Simulation summary

Mg4ZnO5 in No. 71 by DFT (LDA) → Debye temperature from elastic constants 828.7 K
hcp Mg in No. 194, initial structure: hcp by DFT-PBE → Debye temperature from elastic constants 408.6 K; vs measured: Debye temperature = 320 K (calorimetric, from Cv measurements)
Na2AgI3 in No. 164 by DFT-PBEsol → Debye temperature from elastic constants 151.3 K
GaAs in No. 194 by GFN1-xTB (tight binding) → Debye temperature from elastic constants 206.8 K; vs measured: GaAs (F-43m): Debye temperature = 345 K
WN in P63mc by DFT-PBEsol → Debye temperature from elastic constants 342.0 K
L10 PtZn in P4/mmm by DFT-PBEsol → Debye temperature from elastic constants 304.0 K
MoSi2-type Zr2Pd by optB88-vdW → Debye temperature from elastic constants 300.5 K
WZ AlAs by DFT-r2SCAN → Debye temperature from elastic constants 402.0 K; vs measured: AlAs (F-43m): Debye temperature = 416 K (single crystal)
Ti2Si3C5 in R3m by DFT-PBEsol → Debye temperature from elastic constants 695.4 K
TaNbC2 in No. 123 by RPBE → Debye temperature from elastic constants 622.1 K
Pt in Fm-3m by DFT-PBE → Debye temperature from elastic constants 217.5 K; vs measured: Debye temperature = 240 K (low-temperature value)
KBaI3 in No. 62 by PET-OMat-S+D3(BJ) (machine-learned potential) → Debye temperature from elastic constants 96.31 K
MnFe2Al in No. 139 by DFT-PBEsol → Debye temperature from elastic constants 668.5 K
KLi2PS4 in No. 121 by DFT-PBE → Debye temperature from elastic constants 334.7 K
Li7VO6 in No. 146 by DFT-PBEsol → Debye temperature from elastic constants 708.5 K
Ga2PSb in P3m1 by DFT-PBE → Debye temperature from elastic constants 300.5 K
HfZrO4 in Cmmm by DFT-PBEsol → Debye temperature from elastic constants 528.6 K
SnSi5 in C2/m by GFN1-xTB (tight binding) → Debye temperature from elastic constants 400.9 K
TiAgAl2 in No. 123 by DFT-PBE → Debye temperature from elastic constants 434.3 K
Ba2AlNbO6 in No. 225 by DFT-PBEsol → Debye temperature from elastic constants 569.9 K
HfTe2 in Pa-3 by r2SCAN+D3(BJ) → Debye temperature from elastic constants 213.0 K
CuAl3 in No. 123 by EAM (force field) → Debye temperature from elastic constants 522.4 K
Ge3Si in Cm by GFN1-xTB (tight binding) → Debye temperature from elastic constants 338.5 K
KNaAl2Te4 in No. 97 by DFT-PBEsol → Debye temperature from elastic constants 187.0 K